Calculated properties

Li2GeO3 (Cmc21) by DFT-LDA -> ΔHf -2.20 eV atom⁻¹
SnPtS4 (P2/m), sheet, 3 layers by r²SCAN+rVV10+SOC -> me* 0.66 mₑ
TaWMo (Fmm2), (110) surface, film thickness 6.6 Å by RPBE -> work function φ 3.47 eV
hcp Ag (P63/mmc), Ge substituting for Ag, 1 in 36 by PET-OMAD-S (machine-learned potential) -> ΔE_sub 0.29 eV
IrPtSi2 (P2_1/m) by PW91 -> DOS near EF (about ±0.2 eV) 0.136 states/eV per atom
hexagonal lanthanum oxysulfide, (11-20) surface, film thickness 10.2 Å by optB86b-vdW -> calculated Eg^dir 2.373 eV
tetragonal double perovskite Sr2GaSbO6 by r2SCAN meta-GGA -> a-axis lattice constant 5.535 Å, c 7.961 Å, volumetric mass density 6.300 g cm⁻³, average nearest-neighbor distance 2.103 Å, shortest nearest-neighbor distance 1.975 Å [expt.: a = 7.88 Å (tetragonal), density 6.22 g/cm³ (tetragonal)]
ordered YTa0.5Nb0.5O4 (P1) by MACE-MPA-0 (machine-learned potential) -> ΔHf -3.26 eV atom⁻¹
ordered Al0.5Ga0.5Sb (P3m1) by DFT (PBE) -> atomic volume 30.0 A^3/atom
MgH2O2, sheet by WC -> E_vac − E_VBM 4.46 eV
LaBiFe2O6 (R3), Ti substituting for Fe (site 2 of 2), 25% Ti by vdW-DF-cx -> DOS near EF (about ±0.4 eV) 0.347 states/eV per atom, spin polarisation in the vicinity of the Fermi level -95.75 %, net spin magnetic moment per cell 10 μ_B, largest local magnetic moment (spin contribution) 3.623 μ_B
VAsBr (P3m1) by PBE+D3(BJ) -> a-axis lattice constant 3.347 Å, c 6.029 Å, volumetric mass density 5.841 g cm⁻³, average nearest-neighbor distance 2.505 Å, mean interlayer spacing ⟨d⟩ 6.029 Å